formula; case; functional; remark; ⁶⁷Zn quadrupolar coupling constant C_Q [MHz]
amorphous InGaZnO4 (cooled at 270 K/ps); "Zn atom (bonded to 4 O; 3.92 Å from the defect) at an O vacancy (charge +2; the missing O was bonded to 2 Ga and 1 Zn; nearest metals Ga at 2.1 Å, Ga at 2.7 Å, Zn at 2.7 Å, Ga at 3.4 Å and Zn at 3.9 Å)"; HSE06 on r2SCAN geometries; "such values missed their lab check; a learned potential made the glass"; -27.8